Computed values

Compound; System; Functional; Remark; Result
low-density non-crystalline InGaZnO4 (mass density 4.75 g/cm³); "In atom (bonded to 5 O; 2.87 Å from the defect) at interstitial H (charge +1; as a hydroxyl; nearest metals Zn at 2.4 Å, Zn at 2.4 Å, Ga at 2.7 Å, In at 2.9 Å and Zn at 3.4 Å)"; r²SCAN; "such values missed their lab check, which had only other elements; a learned potential made the glass; the sign means little, as η is near 1"; "quadrupole coupling constant C_Q of ¹¹⁵In 169 MHz; η (EFG) 0.99"
amorphous In-Ga-Zn oxide (In:Ga:Zn = 3:1:2); "In atom (bonded to 5 O; 3.94 Å from the defect) at interstitial H (charge -1; as H on metal; nearest metals In at 1.8 Å, In at 2.1 Å, Zn at 2.6 Å, Ga at 3.1 Å and In at 3.2 Å)"; r²SCAN; "such values missed their lab check, which had only other elements; a learned potential made the glass; usually not the lowest form at this charge"; "quadrupole coupling constant C_Q of ¹¹⁵In -208 MHz; η (EFG) 0.59"
amorphous indium-gallium oxide (2:1 In:Ga); In atom (bonded to 5 O at 2.05 to 2.22 Å), defect-free quenched configuration #2; r²SCAN with semicore states; "such values missed their lab check, which had only other elements; a learned potential made the glass"; quadrupole coupling constant C_Q of ¹¹⁵In -337 MHz
amorphous indium-gallium oxide (3:1 In:Ga); "In atom (bonded to 6 O; 3.65 Å from the defect) at an O vacancy holding one H (charge -1; as H on metal; the missing O was bonded to 3 In and 1 Ga; nearest metals Ga at 1.6 Å, In at 2.3 Å, In at 2.6 Å, In at 3.0 Å and In at 3.6 Å)"; LAK on r²SCAN geometries; "such values missed their lab check, which had only other elements; a learned potential made the glass; it may ionize in a larger cell; metals trap two of the electrons, and in HSE06 such forms are almost never as stable as charge +1"; quadrupole coupling constant C_Q of ¹¹⁵In 77 MHz
non-crystalline In–Ga–Zn oxide with [In]:[Ga]:[Zn] = 1:1:4; "In atom (bonded to 5 O; 3.70 Å from the defect) at an O vacancy holding two H (charge 0; as two H on metals; the missing O was bonded to 4 Zn; nearest metals Zn at 1.9 Å, Zn at 2.0 Å, Zn at 2.1 Å, Zn at 2.1 Å and Zn at 3.7 Å)"; HSE06 on r²SCAN geometries; "such values missed their lab check, which had only other elements; a learned potential made the glass; includes a lasting rearrangement of the glass; the sign means little, as η is near 1"; quadrupole coupling constant C_Q of ¹¹⁵In 162 MHz
non-crystalline In–Ga–Zn oxide with [In]:[Ga]:[Zn] = 2:2:1; "In atom (bonded to 6 O; 3.56 Å from the defect) at interstitial H (charge -1; as a hydroxyl; nearest metals Ga at 2.7 Å, Zn at 2.7 Å, In at 2.9 Å, In at 2.9 Å and In at 3.1 Å)"; HSE06 on r²SCAN geometries; "such values missed their lab check, which had only other elements; a learned potential made the glass; metals trap two of the electrons, and in HSE06 such forms are almost never as stable as charge +1"; quadrupole coupling constant C_Q of ¹¹⁵In 215 MHz
amorphous In-Ga-Zn oxide (In:Ga:Zn = 1:1:2); "In atom (bonded to 4 O; to 5 O without the defect; 2.37 Å from the defect) at an O vacancy (charge +2; the missing O was bonded to 2 In and 2 Zn; nearest metals Zn at 2.0 Å, In at 2.4 Å, In at 2.4 Å, Zn at 3.0 Å and Ga at 3.4 Å)"; LAK on r²SCAN geometries; "such values missed their lab check, which had only other elements; a learned potential made the glass; includes a lasting rearrangement of the glass"; quadrupole coupling constant C_Q of ¹¹⁵In 534 MHz
amorphous In-Ga-Zn oxide (In:Ga:Zn = 2:3:1); "In atom (bonded to 6 O; 3.99 Å from the defect) at interstitial H (charge -1; as a hydroxyl; nearest metals Ga at 2.3 Å, Ga at 2.4 Å, Ga at 2.5 Å, In at 2.5 Å and In at 2.8 Å)"; r²SCAN; "such values missed their lab check, which had only other elements; a learned potential made the glass; it may ionize in a larger cell; metals trap two of the electrons, and in HSE06 such forms are almost never as stable as charge +1; the sign means little, as η is near 1"; "quadrupole coupling constant C_Q of ¹¹⁵In 126 MHz; η (EFG) 0.92"
amorphous In-Ga-Zn oxide (In:Ga:Zn = 4:1:1); In atom (bonded to 5 O at 2.00 to 2.25 Å), defect-free, quenched sample 3; HSE06 on r²SCAN geometries; "such values missed their lab check, which had only other elements; a learned potential made the glass; the sign means little, as η is near 1"; quadrupole coupling constant C_Q of ¹¹⁵In -168 MHz
non-crystalline In–Ga–Zn oxide with [In]:[Ga]:[Zn] = 3:2:1; "In atom (bonded to 4 O; to 5 O without the defect; 2.56 Å from the defect) at an O vacancy holding one H (charge +1; as H on metal; the missing O was bonded to 3 In and 1 Ga; nearest metals Ga at 2.1 Å, In at 2.2 Å, In at 2.3 Å, In at 2.6 Å and Zn at 3.6 Å)"; LAK on r²SCAN geometries; "such values missed their lab check, which had only other elements; a learned potential made the glass"; quadrupole coupling constant C_Q of ¹¹⁵In 290 MHz
amorphous indium-zinc oxide (5:1 In:Zn); "In atom (neighbours O at 2.01, 2.04, 2.09 and 2.10 Å; nearest metal In at 3.16 Å; 2.5 Å from the defect) at interstitial H (charge +1; as a hydroxyl; nearest metals In at 2.5 Å, In at 2.7 Å, In at 2.8 Å, In at 2.8 Å and In at 2.9 Å)"; r²SCAN; "such values missed their lab check, which had only other elements; a learned potential made the glass"; "quadrupole coupling constant C_Q of ¹¹⁵In -213 MHz; η (EFG) 0.33"
non-crystalline In–Ga–Zn oxide with [In]:[Ga]:[Zn] = 5:1:6; "In atom (bonded to 5 O; 3.32 Å from the defect) at an O vacancy (charge +2; the missing O was bonded to 3 In; nearest metals In at 2.3 Å, In at 2.5 Å, In at 3.0 Å, In at 3.2 Å and In at 3.3 Å)"; r²SCAN; "such values missed their lab check, which had only other elements; a learned potential made the glass; includes a lasting rearrangement of the glass"; "quadrupole coupling constant C_Q of ¹¹⁵In 132 MHz; η (EFG) 0.86"
In2O3 (amorphous); In atom (bonded to 5 O at 2.04 to 2.25 Å), defect-free quenched configuration #2; r²SCAN; "such values missed their lab check, which had only other elements; a learned potential made the glass"; "quadrupole coupling constant C_Q of ¹¹⁵In -279 MHz; η (EFG) 0.51"
non-crystalline In–Ga–Zn oxide with [In]:[Ga]:[Zn] = 3:1:1; "In atom (bonded to 6 O; 3.42 Å from the defect) at interstitial H (charge -1; as a hydroxyl; nearest metals In at 2.7 Å, In at 2.8 Å, In at 2.9 Å, Ga at 2.9 Å and Zn at 3.1 Å)"; LAK on r²SCAN geometries; "such values missed their lab check, which had only other elements; a learned potential made the glass; it may ionize in a larger cell; metals trap two of the electrons, and in HSE06 such forms are almost never as stable as charge +1; includes a lasting rearrangement of the glass"; quadrupole coupling constant C_Q of ¹¹⁵In -144 MHz
amorphous In-Ga-Zn oxide (In:Ga:Zn = 4:2:3); "In atom (bonded to 6 O; 3.81 Å from the defect) at an O vacancy (charge 0; the missing O was bonded to 2 In and 2 Ga; nearest metals Ga at 1.5 Å, Ga at 1.9 Å, In at 2.4 Å, In at 2.5 Å and Zn at 3.5 Å)"; LAK on r²SCAN geometries; "such values missed their lab check, which had only other elements; a learned potential made the glass; it may ionize in a larger cell"; quadrupole coupling constant C_Q of ¹¹⁵In -243 MHz
non-crystalline In–Ga–Zn oxide with [In]:[Ga]:[Zn] = 5:1:3; "In atom (bonded to 5 O; to 6 O without the defect; 2.49 Å from the defect) at an O vacancy holding one H (charge +1; as H on metal; the missing O was bonded to 2 In, 1 Ga and 1 Zn; nearest metals Ga at 2.0 Å, In at 2.3 Å, In at 2.5 Å, Zn at 2.5 Å and In at 3.4 Å)"; LAK on r²SCAN geometries; "such values missed their lab check, which had only other elements; a learned potential made the glass"; quadrupole coupling constant C_Q of ¹¹⁵In 145 MHz